Relaxed structures from a DFT study of Al(CH3)3 adsorbed on Pt(111)

They can include metastable forms and reference structures, such as a clean host or a free molecule. Learned potentials proposed many of the starting structures, and made any amorphous part.

A slab (AlC3H9Pt76), relaxed in rev-vdW-DF2 with the first 38 atoms held:
89
Lattice="12.1874 0 0 -6.0937 10.5546 0 0 0 25" pbc="T T F"
Pt 0 0 6
Pt 4.811 0.555 6
Pt 9.622 1.111 6
Pt 2.245 1.667 6
Pt 7.056 2.222 6
Pt -0.321 2.777 6
Pt 4.49 3.333 6
Pt 9.301 3.889 6
Pt 1.924 4.444 6
Pt 6.735 5 6
Pt -0.641 5.555 6
Pt 4.169 6.111 6
Pt -3.207 6.666 6
Pt 1.604 7.222 6
Pt 6.414 7.777 6
Pt -0.962 8.333 6
Pt 3.849 8.888 6
Pt -3.528 9.444 6
Pt 1.283 9.999 6
Pt 3.207 0.37 8.283
Pt 8.018 0.926 8.283
Pt 0.641 1.481 8.283
Pt 5.452 2.037 8.283
Pt 10.263 2.592 8.283
Pt 2.886 3.148 8.283
Pt 7.697 3.703 8.283
Pt 0.321 4.259 8.283
Pt 5.132 4.814 8.283
Pt -2.245 5.37 8.283
Pt 2.566 5.925 8.283
Pt 7.377 6.481 8.283
Pt 0 7.036 8.283
Pt 4.811 7.592 8.283
Pt -2.566 8.147 8.283
Pt 2.245 8.703 8.283
Pt -5.132 9.258 8.283
Pt -0.321 9.814 8.283
Pt 4.49 10.369 8.283
Pt 1.606 0.187 10.525
Pt 6.436 0.737 10.53
Pt 3.859 1.849 10.537
Pt 1.276 2.96 10.531
Pt 6.112 3.514 10.53
Pt 3.535 4.624 10.53
Pt 0.969 5.739 10.528
Pt 5.792 6.281 10.536
Pt -1.599 6.845 10.532
Pt 3.22 7.409 10.525
Pt -4.165 7.952 10.526
Pt 0.66 8.526 10.538
Pt 5.456 9.072 10.53
Pt -1.917 9.625 10.531
Pt 11.207 1.299 10.586
Pt -1.3 4.064 10.585
Pt 8.361 5.141 10.588
Pt 2.903 10.225 10.586
Pt 8.704 2.409 10.692
Pt 4.803 0.54 12.828
Pt 2.27 1.667 12.829
Pt 6.956 2.209 12.815
Pt -0.264 2.786 12.828
Pt 4.477 3.352 12.832
Pt 1.951 4.449 12.83
Pt 6.734 5.01 12.844
Pt -0.581 5.582 12.802
Pt 4.183 6.105 12.828
Pt -3.207 6.705 12.808
Pt 1.632 7.229 12.826
Pt 6.429 7.773 12.826
Pt -0.949 8.336 12.825
Pt 3.862 8.851 12.807
Pt -3.506 9.449 12.822
Pt 1.285 9.989 12.842
Pt -6.031 10.541 12.803
Pt 9.361 3.968 13.148
Pt 9.702 1.047 13.152
Al 8.288 2.364 14.777
H -1.769 5.358 15.148
C 10.17 0.613 15.171
C -2.466 4.506 15.165
H 4.952 10.5 15.157
H 9.349 0.08 15.67
H 10.47 1.508 15.741
H -1.965 3.706 15.735
H 8.8 4.835 15.666
C 7.69 2.298 16.63
H 7.173 1.343 16.808
H 6.965 3.107 16.807
H 8.505 2.393 17.361

A slab (AlC3H9Pt76), relaxed in rev-vdW-DF2 with the first 38 atoms held:
89
Lattice="12.1874 0 0 -6.0937 10.5546 0 0 0 25" pbc="T T F"
Pt 0 0 6
Pt 4.811 0.555 6
Pt 9.622 1.111 6
Pt 2.245 1.667 6
Pt 7.056 2.222 6
Pt -0.321 2.777 6
Pt 4.49 3.333 6
Pt 9.301 3.889 6
Pt 1.924 4.444 6
Pt 6.735 5 6
Pt -0.641 5.555 6
Pt 4.169 6.111 6
Pt -3.207 6.666 6
Pt 1.604 7.222 6
Pt 6.414 7.777 6
Pt -0.962 8.333 6
Pt 3.849 8.888 6
Pt -3.528 9.444 6
Pt 1.283 9.999 6
Pt 3.207 0.37 8.283
Pt 8.018 0.926 8.283
Pt 0.641 1.481 8.283
Pt 5.452 2.037 8.283
Pt 10.263 2.592 8.283
Pt 2.886 3.148 8.283
Pt 7.697 3.703 8.283
Pt 0.321 4.259 8.283
Pt 5.132 4.814 8.283
Pt -2.245 5.37 8.283
Pt 2.566 5.925 8.283
Pt 7.377 6.481 8.283
Pt 0 7.036 8.283
Pt 4.811 7.592 8.283
Pt -2.566 8.147 8.283
Pt 2.245 8.703 8.283
Pt -5.132 9.258 8.283
Pt -0.321 9.814 8.283
Pt 4.49 10.369 8.283
Pt 1.619 0.187 10.526
Pt 6.424 0.733 10.532
Pt 11.232 1.3 10.531
Pt 3.854 1.851 10.527
Pt 8.661 2.414 10.534
Pt 1.289 2.979 10.539
Pt 6.096 3.526 10.534
Pt -1.275 4.082 10.514
Pt 3.522 4.639 10.534
Pt 8.354 5.199 10.537
Pt 5.772 6.305 10.527
Pt -4.152 7.962 10.536
Pt 5.456 9.073 10.527
Pt 2.878 10.185 10.532
Pt 0.975 5.776 10.601
Pt -1.577 6.881 10.602
Pt 3.173 7.418 10.576
Pt -1.886 9.607 10.578
Pt 0.635 8.493 10.684
Pt 0.019 0.029 12.823
Pt 4.821 0.633 12.806
Pt 9.641 1.135 12.827
Pt 2.257 1.689 12.83
Pt 7.07 2.258 12.83
Pt -0.311 2.776 12.824
Pt 4.503 3.37 12.827
Pt 9.301 3.896 12.824
Pt 1.947 4.446 12.843
Pt 6.755 5.019 12.824
Pt -0.661 5.482 12.821
Pt 4.217 6.12 12.804
Pt -3.207 6.684 12.843
Pt 6.436 7.799 12.828
Pt 3.899 8.937 12.803
Pt -3.545 9.482 12.807
Pt 1.31 10.061 12.838
Pt 1.705 7.266 13.158
Pt -0.996 8.442 13.161
Al -0.15 6.705 14.79
C 2.308 7.43 15.179
H 3.329 7.842 15.162
C -1.288 9.002 15.18
H -1.681 10.03 15.16
H 2.348 6.451 15.677
H -2.033 8.365 15.678
H 1.694 8.144 15.752
H -0.347 9.039 15.754
C -0.396 6.146 16.64
H 0.182 5.227 16.822
H -1.458 5.907 16.807
H -0.089 6.903 17.375

A slab (AlC3H9Pt76), relaxed in rev-vdW-DF2 with the first 38 atoms held:
89
Lattice="12.1874 0 0 -6.0937 10.5546 0 0 0 25" pbc="T T F"
Pt 0 0 6
Pt 4.811 0.555 6
Pt 9.622 1.111 6
Pt 2.245 1.667 6
Pt 7.056 2.222 6
Pt -0.321 2.777 6
Pt 4.49 3.333 6
Pt 9.301 3.889 6
Pt 1.924 4.444 6
Pt 6.735 5 6
Pt -0.641 5.555 6
Pt 4.169 6.111 6
Pt -3.207 6.666 6
Pt 1.604 7.222 6
Pt 6.414 7.777 6
Pt -0.962 8.333 6
Pt 3.849 8.888 6
Pt -3.528 9.444 6
Pt 1.283 9.999 6
Pt 3.207 0.37 8.283
Pt 8.018 0.926 8.283
Pt 0.641 1.481 8.283
Pt 5.452 2.037 8.283
Pt 10.263 2.592 8.283
Pt 2.886 3.148 8.283
Pt 7.697 3.703 8.283
Pt 0.321 4.259 8.283
Pt 5.132 4.814 8.283
Pt -2.245 5.37 8.283
Pt 2.566 5.925 8.283
Pt 7.377 6.481 8.283
Pt 0 7.036 8.283
Pt 4.811 7.592 8.283
Pt -2.566 8.147 8.283
Pt 2.245 8.703 8.283
Pt -5.132 9.258 8.283
Pt -0.321 9.814 8.283
Pt 4.49 10.369 8.283
Pt 6.418 0.735 10.522
Pt 3.854 1.847 10.522
Pt 8.664 2.394 10.526
Pt 1.282 2.959 10.538
Pt 6.098 3.51 10.521
Pt -1.29 4.071 10.522
Pt 3.536 4.63 10.527
Pt 8.338 5.182 10.537
Pt 0.968 5.731 10.523
Pt -1.6 6.854 10.521
Pt 0.646 8.514 10.538
Pt -1.929 9.625 10.526
Pt 1.584 0.18 10.572
Pt 11.238 1.274 10.578
Pt 5.785 6.313 10.574
Pt 3.223 7.421 10.574
Pt -4.191 7.958 10.577
Pt 2.903 10.16 10.576
Pt 5.456 9.071 10.676
Pt 4.804 0.569 12.834
Pt 9.591 1.152 12.823
Pt 2.327 1.733 12.816
Pt 7.057 2.197 12.836
Pt -0.325 2.877 12.825
Pt 4.519 3.334 12.831
Pt 9.31 3.881 12.838
Pt 1.932 4.455 12.834
Pt 6.76 4.894 12.822
Pt -0.637 5.563 12.829
Pt 4.16 6.06 12.818
Pt -3.117 6.623 12.824
Pt 1.536 7.174 12.823
Pt -0.967 8.333 12.839
Pt -3.476 9.455 12.816
Pt 1.192 10.031 12.829
Pt 0.081 0.196 12.967
Pt 6.546 7.609 12.973
Pt 3.653 8.866 12.969
Al 5.463 9.075 14.484
C 0.178 0.374 15.201
H 1.156 0.87 15.245
C 6.663 7.438 15.199
C 3.456 8.839 15.204
H 2.531 9.428 15.25
H 6.575 6.346 15.26
H 11.572 1.05 15.542
H 3.279 7.811 15.542
H 7.656 7.768 15.527
H 5.932 7.753 15.995
H 4.069 9.352 15.996
H -5.786 10.14 15.994
